Crystal & Space group & System & Theory & Remark & Result \\
\hline
(0001)-oriented beta-Si$_3$N$_4$ with surface concentrations of 6.0 NH$_2$/nm2 and 6.0 NH/nm2 & - & reaction N-H* + Zr(MeCp)2Me(OMe) → N-Zr(MeCp)2(OMe)* + CH4 (first ligand exchange), periodic cell with a 1.50 nm² cross section & HSE06-D3(BJ)//r2SCAN+rVV10 & r2SCAN+rVV10 missed its lab check on barriers & activation energy from the adsorbed state 1.59 eV; relative energy of the TS (separated reactants = 0) 0.74 eV; E$_a$,rev (from adsorbed products) 2.17 eV; overall ΔE‡ including the desorption step (greatest rise from any state to any that follows it) 1.59 eV \\
amorphous In-Ga-Zn-O (In:Ga:Zn = 4:1:1) & - & O atom (bonded to 4 In at 2.13 to 2.31 Å), defect-free, melt-quenched sample 6 & DFT-r2SCAN & such values missed their lab check; a learned potential made the glass & ¹⁷O quadrupole coupling constant (C_Q) 2.27 MHz; asymmetry parameter η of the electric field gradient tensor 0.45 \\
amorphous In-Ga-Zn-O (In:Ga:Zn = 2:1:1) & - & In atom (bonded to 5 O; 3.99 Å from the defect) at an O vacancy holding one H (charge -1; as H on metal; the missing O was bonded to 1 Ga and 2 Zn; nearest metals Zn at 1.6 Å, Ga at 1.6 Å, Zn at 2.6 Å, Zn at 2.7 Å and Zn at 3.4 Å) & DFT-r2SCAN & such values missed their lab check, which had only other elements; a learned potential made the glass; it may ionize in a larger cell; metals trap two of the electrons, and in HSE06 such forms are almost never as stable as charge +1 & ¹¹⁵In NQCC (C_Q) -154 MHz; asymmetry parameter η of the electric field gradient tensor 0.60 \\
hydrolytic cleavage of the indium–phosphorus bond of the InP model compound In(OH)$_2$(H$_2$O)-PH$_2$ by H$_3$O⁺ in aqueous acid & - & hydrolysis reaction, 2 additional explicit waters, etchant concentration 1 mol/L & DLPNO-CCSD(T)/CBS//B3LYP-D4 plus ωB97M-V/SMD solvation & this method missed its lab check; the metal has fewer neighbors than in many solids, so may react far more easily than its film; the metal may hold too few waters; ωB97M-V's barriers on metals are below measured ones & free energy of activation ΔG$_{act}$ (25 °C, max. rise from reactants or any prior minimum) 89.3 kJ mol⁻¹; log10 of the pseudo-first-order Eyring rate constant per bond in s⁻¹ at 25 °C and 1 mol/L etchant -2.9 \\
OH-terminated bixbyite In$_2$O$_3$(111) with a bridging OH density of 3.4 nm⁻² & - & Cl atom (in Cl5Si2; bonded to Si; accepting an H bond from O) of the adsorbed product of the step O-H* + Si2Cl6 → O-Si(SiCl3)Cl2* + HCl (SiCl3 = trichlorosilyl), θ = 0.56 nm⁻² & r2SCAN ΔSCF on r2SCAN+rVV10 geometries & not checked against measurements; the product may have lower forms & Cl 2p3/2 binding energy shift relative to Cl bonded to Si in gas-phase Si$_2$Cl$_6$ -3.83 eV; Cl 2p3/2 CLS in the initial-state approximation, relative to Cl bonded to Si in isolated Si$_2$Cl$_6$ molecules -2.53 eV; final-state contribution to the Cl 2p3/2 core-level shift relative to Cl bonded to Si in gas-phase Si$_2$Cl$_6$ -1.30 eV \\
zircon (ZrSiO$_4$) & - & $\mathrm{V_{O}}$–$\mathrm{H_{i}}$ complex, charge -2, spin 1/2, about C1 symmetry, nucleus: O with 1 Si at 1.62 Å and 2 Zr at 2.19 to 2.21 Å, 3.71 Å from the atom with the most spin & DFT-HSE06 & - & smallest-magnitude principal value of the ¹⁷O hyperfine tensor -4.19 MHz; intermediate-magnitude principal value of the ¹⁷O hyperfine tensor -4.40 MHz; principal component of A(¹⁷O) with the largest absolute value -10.8 MHz; core spin-polarisation contribution to A$_{iso}$(¹⁷O) 1.27 MHz \\
amorphous InGaZnO4 of low density (4.75 g/cm³) & - & O atom (neighbours Zn at 1.94 Å (which has 4 O), Zn at 2.13 Å (4 O), In at 2.17 Å (4 O), In at 2.17 Å (5 O); 5.19 Å from the defect) at an O vacancy (charge +1; the missing O was bonded to 1 In, 1 Ga and 2 Zn; nearest metals Ga at 2.0 Å, In at 2.1 Å, Zn at 2.7 Å, Zn at 2.8 Å and In at 3.3 Å) & LAK on r2SCAN geometries & not checked against measurements; a learned potential made the glass; this form is never the stable one in HSE06 & ¹⁷O Fermi contact term -69.4 MHz; ¹⁷O hyperfine principal value (smallest in magnitude) -59.3 MHz; ¹⁷O hyperfine principal value (intermediate in magnitude) -59.6 MHz; principal value of A(¹⁷O) with the largest magnitude -89.2 MHz \\
SiHI$_3$* scission to SiHI$_2$* + I* over Ni-terminated δ-phase Ni$_2$Si (100) (lattice axes b < a < c) carrying 2.9 preadsorbed PF$_3$ per nm² & - & simulation cell of 1.05 nm² in the surface plane & rev-vdW-DF2 & the layer rearranges into a higher form than its reference, and a lower one may exist & silicon-iodine distance in the activated complex (bond being broken) 3.64 angstrom; magnitude of the TS imaginary frequency with the slab atoms held fixed 38 cm-1; q$_{Bader}$(ads) at the TS -0.04 e; ΔZPE‡ (forward) 0.00 eV \\
α-Al$_2$O$_3$(0001), hydroxylated, 15.3 bridging OH groups/nm² & - & reaction O-AlMeCl* + O3 → O-AlCl(CH2-OOOH)* (oxidant's insertion; following O-H* + AlMe2Cl → O-AlMeCl* + CH4; the grafted Al is bonded to one O and two OH of the surface), 1.37 nm² slab cell & transition-state theory on r2SCAN+rVV10 & not checked against measurements; a barrierless path may exist; one determinant describes ozone poorly & log10 of the reaction rate per free site in s⁻¹ from the gas at 1 Torr and 200 °C 4.6; log10 of the reaction rate per free site in s⁻¹ from the gas at 1 Torr and 300 °C 4.1; log10 of the reaction rate per free site in s⁻¹ from the gas at 1 Torr and 400 °C 3.8; log10 of the rate constant in s⁻¹ from the adsorbed state at 100 °C 9.8; log10 of the rate constant in s⁻¹ from the adsorbed state at 200 °C 10.4; log10 of the rate constant in s⁻¹ from the adsorbed state at 300 °C 10.7 \\
α-cristobalite SiO$_2$(101) bearing 4.9 single silanol groups per nm² & - & one impact of a neutral 50 eV Ar atom, θ = 0° from the surface normal, impact parameter b = 0.60 Å (H, height 0.1 Å) and 1.31 Å (O, depth 0.3 Å), T$_{slab}$ = 0 K, depth = 0 at the topmost host atom, negative above & r2SCAN molecular dynamics & the total energy wasn't well conserved; one trajectory, not a mean & increase in potential energy at t = 28.9 fs 8.72 eV; increase in potential energy at t = 34.8 fs 11.39 eV; increase in potential energy at t = 53.6 fs 17.40 eV; increase in potential energy at t = 74.9 fs 27.09 eV; increase in potential energy at t = 167.1 fs 19.67 eV; increase in potential energy at t = 272 fs 16.67 eV \\
reaction Si$_3$H$_8$* → SiH$_3$SiH$_2$* + SiH$_3$* on Si-terminated tetragonal WSi$_2$(112) precovered with 8.0 Cl per nm² & - & simulation cell of 1.24 nm² in the surface plane & rev-vdW-DF2 & the layer has a lower arrangement that the search missed; the surface itself rearranges; counts from the reactant's rearranged layer; the top may be too high, as its layer is in a higher form than the reactant's; may include a further rebuilding of the surface & Si–Si separation in the transition state of the bond undergoing scission 2.70 angstrom; magnitude of the TS imaginary frequency with the slab atoms held fixed 117 cm-1; q$_{Bader}$(ads) at the TS 0.29 e; ΔZPE‡ (forward) 0.03 eV \\
Ir & Fm-3m & free-standing 5.01 nm thick (100) film, 26-layer slab & PBEsol on rescaled r2SCAN geometries & not checked against measurements & excess energy with respect to bulk at 0 K 0.116 eV per atom; (E − E$_{bulk}$)/A at 0 K (A the nominal surface area) 3.29 J/m² \\
TiSi2 & Fddd & Re on Si's site & optB86b-vdW on r2SCAN geometries & not checked against measurements & dissolution energy of Re with elemental bulk Re and Si as reference states 1.68 eV \\
Ni-site Mn in the Σ5 (210)/[001] symmetric tilt GB of NiAl with the CsCl structure & - & 2.73 at/nm² of solute & DFT-r2SCAN & - & nearest-neighbor Mn-Ni distance (shortest) 2.43 angstrom; nearest-neighbor Mn-Al distance (shortest) 2.54 angstrom; solute-induced expansion normal to the boundary (relative to the clean boundary) 0.13 angstrom; Mn impurity moment 3.49 μB \\
the reaction Co(iPr-dad)2* → Co(iPr-dad)* + iPr-dad* on Si-terminated CoSi2(111) precovered with 2.0 N(CH3)2 per nm² & - & 1.49 nm² cell, iPr-dad: 1,4-diisopropyl-1,4-diazabutadiene & r2SCAN+rVV10//rev-vdW-DF2 & the same calculation in rev-vdW-DF2 missed its lab check on clean surfaces' barriers; the barrier may be too high, as the path starts above the reactants' lowest state; DFT didn't follow the whole path & forward barrier E$_a$,fwd, referenced to the adsorbed reactant 1.74 eV; E$_{TS}$ relative to the gas-phase reactant 0.51 eV \\
wurtzite CdS & P6$_3$mc & $\mathrm{Bi_{S}}$ center & DFT-HSE06 & not checked against measurements & emission FWHM at room temperature for hole capture in charge state -1 0.34 eV \\